Formula	Symmetry	System	Method	Remark	Result
α-cristobalite SiO2(101) with 4.9 single silanols per nm²	-	etch step (*O)SiCl3 + HCl(g) + H2O(g) → *OH + H2O(g) + SiCl4(g) (HCl breaking the last Si-O back bond, with H2O as the proton's relay; once the site has reacted with 2 HCl), 1.63 nm² cell	HSE06-D3(BJ)//r2SCAN+rVV10 with a ωB97M-V cluster correction	not checked against measurements	reaction energy (from the separated reactants to the separated products) 0.66 eV; reaction energy (from the separated reactants to the adsorbed products, before desorption) -0.46 eV; desorption energy of both gaseous products 1.13 eV
nonpolar o-phase (Pbcn) ZrO$_{2}$ (100) film with 6 layers of metal ions and vacuum on both sides	-	top and bottom surfaces each with 2 H$_{2}$O added per 29 Å², Miller indices of the 5.0 × 5.6 × 5.2 Å cell	one-shot HSE06 on r2SCAN+rVV10 orbitals and geometries	the same calculation in r2SCAN+rVV10 missed its lab check; the Pbcn crystal isn't quite a minimum; the bare film is only metastable	energy change from the bare film (per H2O taken up, negative if favorable) -1.803 eV
Cl on O's site in amorphous InGaZnO4	-	at an O site originally bonded to Zn at 1.91 Å, In at 2.16 Å, In at 2.16 Å, In at 2.29 Å	HISS	a learned potential made the glass; not checked against measurements; one site in one model; one of its charges may have a lower form	transition level below conduction band (+1/-1) -0.79 eV
amorphous phase of In-Ga-Zn-O with 3:1:1 cation stoichiometry	-	In atom (neighbours O at 2.10, 2.16, 2.21, 2.33 and 2.41 Å; H at 1.93 Å; nearest metal Zn at 2.85 Å; 1.93 Å from the defect) at an O vacancy holding one H (charge 0; as H on metal; the missing O was bonded to 2 In and 1 Zn; nearest metals In at 1.9 Å, Zn at 2.0 Å, In at 2.5 Å, Ga at 3.3 Å and In at 3.5 Å)	r2SCAN	a learned potential made the glass; it may ionize in a larger cell; this form is never the stable one in HSE06	net s spin on the atom (in its PAW sphere) 0.007 electrons; net p spin on the atom (in its PAW sphere) 0.007 electrons; net d spin on the atom (in its PAW sphere) 0.004 electrons
cubic W	Pm$\bar{3}$n	substitutional Cr, energetically preferred site among the inequivalent ones	PBEsol on r2SCAN geometries	not checked against measurements	solution energy (against bulk Cr) 0.27 eV
amorphous phase of In-Ga-Zn-O with 1:3:6 cation stoichiometry	-	O atom (neighbours Ga at 1.83 Å (which has 4 O), Zn at 1.85 Å (3 O), Zn at 2.01 Å (4 O); 2.59 Å from the defect) at an O vacancy (charge 0; the missing O was bonded to 2 Ga and 1 Zn; nearest metals Ga at 1.5 Å, Ga at 1.6 Å, Zn at 2.4 Å, Ga at 3.3 Å and Zn at 3.5 Å)	r2SCAN	such values missed their lab check; a learned potential made the glass	quadrupole coupling C_Q of ¹⁷O 4.52 MHz; field-gradient asymmetry η 0.49
Mg/Ta co-substituted Pca2₁ HfO$_{2}$ (Mg on 3.12% of cation sites, Ta on 6.25% of cation sites)	-	0 GPa, one Hf$_{29}$Ta$_{2}$MgO$_{64}$ quasirandom supercell, spatially uniform +P to −P switching, tetragonal pathway	HSE06 on r2SCAN+rVV10 geometries	not checked against measurements	switching barrier 71.0 meV per formula unit
N vacancy in the near-interface region of SiO$_{2}$ on polar-face GaN	-	distance from interface 1 1.3 Å, within GaN, (0001) Ga-face in contact with SiO$_{2}$	TASK	one site in one model; a metastable level in HSE06; the defect moves or rebonds away from this site; includes a wider rearrangement of the stack; a lower state of another sort isn't counted; its rebonding leaves an atom further out short of a bond; the same calculation in HSE06 missed its lab check	transition level above valence band of GaN (+3/+2) 1.44 eV
zinc-blende ZnS	F-43m	Al on Zn's site, with the pure elements as reservoirs	HSE06	not checked against measurements	formation energy with Fermi level in mid gap -0.57 eV; most stable charge with Fermi level in mid gap 1 e; formation energy with Fermi level at valence band top (charge +1) -2.25 eV
gas-phase proton-transfer reaction Sn(CH$_{3}$O)Cl$_{3}$ + CH$_{3}$OH → Sn(CH$_{3}$O)$_{2}$Cl$_{2}$ + HCl	-	-	ωB97X-D3(BJ)	-	activation entropy at 298 K and 1 bar (from separated reactants, singlet path) -170.0 J/(mol K); zero-point contribution to the activation enthalpy (from separated reactants, singlet path) -7.6 kJ/mol
diamond cubic Si	Fd-3m	Sn on Si's site next to Te on Si's site, in its lowest form at each charge	DD-r2SCAN	-	lowest principal value of the elastic dipole (positive if it expands the crystal) (charge +2, Fermi level at the valence band top) 14.3 eV; middle principal value of the elastic dipole (positive if it expands the crystal) (charge +2, Fermi level at the valence band top) 15.8 eV; highest principal value of the elastic dipole (positive if it expands the crystal) (charge +2, Fermi level at the valence band top) 15.8 eV
θ-Al$_{2}$O$_{3}$	-	complex of a N atom occupying an O lattice site and a F atom occupying an O lattice site, charge +1, spin 1/2, on the O site with 3 Al at a mean 1.83 Å and the O site with 3 Al at a mean 1.79 Å, about C1 symmetry, nucleus: O with 3 Al at 1.76 to 1.90 Å, 2.62 Å from the atom with the most spin	HSE06	-	net p spin on the atom (in its PAW sphere) 0.047 electrons
amorphous In-Ga-Zn oxide (In:Ga:Zn = 3:2:1)	-	In atom (with a share of the trapped electrons; neighbours O at 2.11, 2.18 and 2.21 Å; nearest metal In at 2.88 Å; 1.95 Å from the defect) at an O vacancy holding one H (charge -1; as H on metal; the missing O was bonded to 3 In; nearest metals In at 1.9 Å, In at 2.0 Å, In at 2.4 Å, In at 3.0 Å and Ga at 3.5 Å)	r2SCAN ΔSCF	not checked against measurements; a learned potential made the glass; metals trap two of the electrons, and in HSE06 such forms are almost never as stable as charge +1; without the cell's charged background, about 0.2 eV higher per unit of positive charge	core-level In 3d binding-energy shift (relative to its element's mean in the defect-free film) -0.17 eV
pristine Mo(110)	-	ordered monolayer of the sulfonic acid C10H5F17O3S (R-SO3H → RSO3* + ½ H2, R = 1H,1H,2H,2H-perfluorodecyl), 2.38 molecules/nm², 1 per cell	rev-vdW-DF2	this kind of calculation missed its lab check	monolayer thickness (from the uncoated surface's top atom to the molecules', not counting H) 11.7 Å
solid Hf(C9H19O4Si2)2(OSiMe3)2 (C9H19O4Si2 has SMILES C[Si](C)(C)OC(=O)C=C([O-])O[Si](C)(C)C)	-	molecular solid in C2/c, primitive cell of 2 formula units, assumed to pack like the corresponding zirconium compound	PBE0-D4//rev-vdW-DF2	the same calculation in rev-vdW-DF2 missed its lab check on differences between like compounds	static sublimation energy (no vibrations) 152.3 kJ/mol; sublimation enthalpy at 298 K 147.8 kJ/mol; D4 dispersion part of the static sublimation energy 181.7 kJ/mol
a-InGaO (In:Ga = 2:1)	-	In atom (bonded to 6 O at 2.05 to 2.32 Å), non-defective cell, melt-quench realization 6	r2SCAN with semicore states	such values missed their lab check, which had only other elements; a learned potential made the glass; the sign means little, as η is near 1	quadrupole coupling C_Q of ¹¹⁵In 302 MHz
γ-InSe (R3m) with Cd on 3.12% of the In sites (5.3×10²⁰ cm⁻³)	-	bulk layered crystal, periodic array of neutral dopants, site beside 3 Se and 1 In (in its layer's lower half, along z), at the undoped r2SCAN+rVV10 lattice, site symmetry 3m, no spin-orbit coupling	r2SCAN on r2SCAN+rVV10 geometries	not checked against measurements; another form is close in energy, and other methods may prefer it	Fermi level below the valence band edge (undoped host with as many holes in jellium) 0.311 eV
GeTe	R3m	polar rhombohedral structure, in biaxial tension in (10-10), equal strains in the plane, free along its normal	r2SCAN	past the first instability in r2SCAN	stiffness of the softest long-wavelength acoustic wave (at 6% biaxial strain) -2.4 GPa; stiffness of the softest long-wavelength acoustic wave (at 8% biaxial strain) -6.4 GPa; stiffness of the softest long-wavelength acoustic wave (at 14% biaxial strain) -12.7 GPa
Sr-Si co-doped wurtzite GaN with 25% Sr and 25% Si on the cation sites	-	σ = 0, Ga$_{24}$Sr$_{12}$Si$_{12}$N$_{48}$ SQS (one configuration), homogeneous P reversal, wurtzite → h-BN-like → inverted wurtzite	r2SCAN+rVV10	not checked against measurements	switching barrier 362.6 meV per formula unit; energy of the reversed state relative to the start, with the dopants left in place 20.7 meV per formula unit; spontaneous polarization (half the charge switched along c) 120.0 μC/cm²
orthorhombic HfO$_{2}$	Pca2$_{1}$	complex of an O vacancy and a Zr atom occupying a Hf lattice site, charge +1, spin 1/2, on the O site with 3 Hf at a mean 2.10 Å, about C1 symmetry, nucleus: Hf with 6 O at 2.03 to 2.18 Å, 3.88 Å from the atom with the most spin	HSE06	the electron may be partly the host's own; the isotropic part lacks core polarization	principal ¹⁷⁷Hf hyperfine value (smallest in size) 87.1 MHz; principal ¹⁷⁷Hf hyperfine value (middle in size) 88.5 MHz; principal ¹⁷⁷Hf hyperfine value (largest in size) 111 MHz
cubic In$_{2}$O$_{3}$	-	Au atom occupying an In lattice site, indium site having 6 oxygen neighbours, mean distance 2.18 Å, excess of spin-up over spin-down worth 0 μB at charge +2 and 1 μB at charge +1	DD-r2SCAN	one charge is never the lowest (negative U); the host also self-traps holes; such values missed their lab check	vertical emission energy if radiative (hole capture at charge +1) 0.43 eV; vertical photoionization energy (hole release from charge +2) 3.15 eV
diamond-cubic Ge	Fd-3m	Bi on Ge's site next to S on Ge's site, at the measured lattice, charge -1, atom: Ge with 1 S at 2.27 Å and 3 Ge at 2.42 to 2.49 Å, 2.3 Å from the defect	r2SCAN	-	Bader charge of Ge (ground state) 0.27 e; change in the Bader charge of Ge (from the perfect crystal) 0.27 e
H-terminated Ge(001)-(2×1) except at the reaction site	-	reaction SiH2Cl2(g) → SiH2Cl* + Cl* (dissociative adsorption; SiH2Cl goes to the Ge atom and Cl to the Ga atom) at the two atoms of one dimer (bare Ge and bare Ga), periodic surface cell, 2.56 nm²	r2SCAN+rVV10	not checked against measurements	adsorption energy before reaction (negative if bound) -0.51 eV; reaction energy (from the separated reactants to the product) -1.19 eV
TiI₄ adsorbed on the CH₃-precovered Al-terminated Al₃Ti(110) surface (7.1 CH₃/nm²)	-	1.4 nm² cell	rev-vdW-DF2	the layer has a lower arrangement that the search missed; the search may have missed a lower arrangement of the layer; the layer is metastable	longest Ti-I bond length within the adsorbate 2.56 Å